- amorphous InGaZnO4 (a-InGaZnO4), 13 O atoms (those within 4 Å of the defect) at an O vacancy holding one H (charge +1; as H on metal; the missing O was bonded to 2 In and 1 Zn; nearest metals In at 2.0 Å, In at 2.2 Å, Zn at 2.6 Å, Ga at 3.4 Å and Ga at 3.6 Å): r²SCAN (remark: not checked against measurements; a learned potential made the glass; includes a lasting rearrangement of the glass; without the cell's charged background, about 0.2 eV higher per unit of positive charge) mean initial-state ΔEB(O 1s) relative to the same atoms with no defect 0.09 eV